DFT results

At the PBEsol level, Al2Ga4PN5 (P1) shows an average nearest-neighbor distance around Al (CN = 3) of 1.911 angstrom.